Hg5MgS6 (R32, No. 155), same cell size and shape as MgHg5Se6 | r2SCAN meta-GGA | average nearest-neighbor distance 2.618 angstrom | mean distance between the S site and its first-shell neighbors 2.677 angstrom
CuO6Sr2W (I4/m, No. 87), biaxially strained by +1.5% in the (100) plane, cell otherwise fixed | r2SCAN meta-GGA | average nearest-neighbor distance 2.084 angstrom | minimum distance from Sr to its nearest neighbors 2.672 angstrom | longest Sr bond length in the first coordination shell 2.745 angstrom
Ni6PbTi (P4/mmm, No. 123), same cell size and shape as TiNi6Ge | r2SCAN meta-GGA | average nearest-neighbor distance 2.455 angstrom | average nearest-neighbor distance at the 12-coordinate Pb site 2.562 angstrom
TiNiZn5 (P4/mmm), +2.4% biaxial strain in the (001) plane, other dimensions held | r2SCAN meta-GGA | average nearest-neighbor distance 2.536 angstrom | minimum distance from Zn to its nearest neighbors 2.458 angstrom | longest Zn bond length in the first coordination shell 2.955 angstrom
La3RuSn (Fmmm, No. 69), same cell size and shape as La3RuGa | r2SCAN meta-GGA | average nearest-neighbor distance 2.944 angstrom | mean distance between the Sn site and its first-shell neighbors 2.795 angstrom
KBa2O6Br (R-3), on the lattice of KBa2O6I | HSE06 hybrid DFT | average nearest-neighbor distance 2.076 angstrom | average nearest-neighbor distance at the 6-coordinate Br site 1.796 angstrom
LaPS (Pnma, No. 62), +3% [100] uniaxial strain, lateral dimensions fixed | HSE06 hybrid DFT | average nearest-neighbor distance 2.661 angstrom | minimum distance from S to its nearest neighbors 2.877 angstrom | longest S bond length in the first coordination shell 3.080 angstrom
BaIrIn2 (Cmcm), +1% biaxial strain in the (001) plane, other dimensions held | r2SCAN meta-GGA | average nearest-neighbor distance 2.892 angstrom | minimum distance from In to its nearest neighbors 2.804 angstrom | longest In bond length in the first coordination shell 3.120 angstrom
Lu2C2N4O (C2/c), on the lattice of La2C2N4O | r2SCAN meta-GGA | average nearest-neighbor distance 1.586 angstrom | average nearest-neighbor distance at the 8-coordinate Lu site 2.578 angstrom
AsSe3Tl3 (R3m, No. 160), +2.25% [1-100] uniaxial strain, lateral dimensions fixed | DFT (PBEsol) | average nearest-neighbor distance 2.703 angstrom | minimum distance from Se to its nearest neighbors 2.415 angstrom | longest Se bond length in the first coordination shell 2.422 angstrom
Mo4Pt4Ru4TaW3 (Immm, No. 71), biaxially strained by -4.5% in the (001) plane, cell otherwise fixed | r2SCAN meta-GGA | average nearest-neighbor distance 2.631 angstrom | minimum distance from W to its nearest neighbors 2.614 angstrom | longest W bond length in the first coordination shell 2.712 angstrom
As3In7P2Sb2 (R3m, No. 160), +1.5% [0001] uniaxial strain, lateral dimensions fixed | r2SCAN meta-GGA | average nearest-neighbor distance 2.653 angstrom | minimum distance from Sb to its nearest neighbors 2.766 angstrom | longest Sb bond length in the first coordination shell 2.862 angstrom
Ga2SeS (P2/m) | DFT (PBEsol) (remark: doubtful) | average nearest-neighbor distance 2.395 angstrom | a-axis lattice constant 4.559 angstrom | cell parameter along the c axis 9.907 angstrom
BaPdBi2 (Cmcm), on the lattice of BaPdSb2 | r2SCAN meta-GGA | average nearest-neighbor distance 2.916 angstrom | mean distance between the Bi site and its first-shell neighbors 2.795 angstrom
TiSnPtS6 (P3m1), on the lattice of ZrSnPtS6 | r2SCAN+rVV10 | average nearest-neighbor distance 2.482 angstrom | average nearest-neighbor distance at the 6-coordinate Ti site 2.475 angstrom
Y3ZnGa2 (I4/mmm), +3% biaxial strain in the (001) plane, other dimensions held | r2SCAN meta-GGA | average nearest-neighbor distance 3.130 angstrom | minimum distance from Y to its nearest neighbors 3.121 angstrom | longest Y bond length in the first coordination shell 3.170 angstrom
C6H18Br2N2Pd (C2/m, No. 12), same cell size and shape as C6H18Cl2N2Pd | r2SCAN+rVV10 | average nearest-neighbor distance 1.202 angstrom | average nearest-neighbor distance at the 3-coordinate Br site 2.427 angstrom
Cs2F6LiRh (P-3m1, No. 164), +2% [11-20] uniaxial strain, lateral dimensions fixed | DFT (PBEsol) | average nearest-neighbor distance 2.211 angstrom | minimum distance from Rh to its nearest neighbors 1.981 angstrom | longest Rh bond length in the first coordination shell 1.982 angstrom
Fe4MnTi (F-43m, No. 216), under +3.38% shear between [001] and [110] | DFT (PBEsol) | average nearest-neighbor distance 2.433 angstrom | minimum distance from Mn to its nearest neighbors 2.695 angstrom | longest Mn bond length in the first coordination shell 2.899 angstrom
Ag3Hf5 (P4/mmm, No. 123), same cell size and shape as Hf5Zn3 | r2SCAN meta-GGA | average nearest-neighbor distance 2.899 angstrom | mean distance between the Ag site and its first-shell neighbors 2.946 angstrom
InSeTl (C2/m, No. 12), biaxially strained by +1.5% in the (001) plane, cell otherwise fixed | r2SCAN meta-GGA | average nearest-neighbor distance 2.903 angstrom | minimum distance from Tl to its nearest neighbors 3.060 angstrom | longest Tl bond length in the first coordination shell 3.543 angstrom
CdSeSnTe (I-4m2, No. 119), same cell size and shape as SnPbSeTe | DFT (PBEsol) | average nearest-neighbor distance 2.998 angstrom | average nearest-neighbor distance at the 6-coordinate Cd site 3.107 angstrom
Ca2MoO8Se (I-4, No. 82), under +3.6% shear between [110] and [001] | HSE06 hybrid DFT | average nearest-neighbor distance 1.822 angstrom | minimum distance from Mo to its nearest neighbors 1.761 angstrom | longest Mo bond length in the first coordination shell 1.767 angstrom
LaO4Y2 (Cmcm, No. 63), biaxially strained by +1.5% in the (001) plane, cell otherwise fixed | r2SCAN meta-GGA | average nearest-neighbor distance 2.316 angstrom | minimum distance from O to its nearest neighbors 2.250 angstrom | longest O bond length in the first coordination shell 2.613 angstrom
Cd4Se5Sn (I-4, No. 82), same cell size and shape as Cd4ZnSe5 | HSE06 hybrid DFT | average nearest-neighbor distance 2.597 angstrom | average nearest-neighbor distance at the 4-coordinate Sn site 2.804 angstrom
orthorhombic F6Mo, uniaxially strained by +0.75% along [001] | r2SCAN+D3(BJ) | average nearest-neighbor distance 1.836 angstrom | minimum distance from Mo to its nearest neighbors 1.834 angstrom | longest Mo bond length in the first coordination shell 1.839 angstrom
Al2InSb3 (Imm2, No. 44), under +0.75% shear between [010] and [100] | r2SCAN meta-GGA | average nearest-neighbor distance 2.697 angstrom | minimum distance from Sb to its nearest neighbors 2.672 angstrom | longest Sb bond length in the first coordination shell 2.837 angstrom
SSn4Te3 (R3m, No. 160), same cell size and shape as Ge4STe3 | DFT (PBEsol) | average nearest-neighbor distance 2.828 angstrom | mean distance between the Sn site and its first-shell neighbors 2.863 angstrom
As2S2Se (R-3m, No. 166), same cell size and shape as Sc2S2Se | r2SCAN+D3(BJ) | average nearest-neighbor distance 2.587 angstrom | average nearest-neighbor distance at the 3-coordinate As site 2.533 angstrom
Li2MgCdN2 (R3m), on the lattice of Li2MgZnN2 | DFT (PBEsol) | average nearest-neighbor distance 2.059 angstrom | average nearest-neighbor distance at the 10-coordinate Cd site 2.356 angstrom
YScSe (P4/nmm), on the lattice of YScTe | r2SCAN meta-GGA | average nearest-neighbor distance 3.040 angstrom | average nearest-neighbor distance at the 9-coordinate Se site 3.084 angstrom
SnTi2 (P63/mmc, No. 194), under +3.6% shear between [1-100] and [0001] | r2SCAN meta-GGA | average nearest-neighbor distance 2.757 angstrom | minimum distance from Ti to its nearest neighbors 2.730 angstrom | longest Ti bond length in the first coordination shell 3.118 angstrom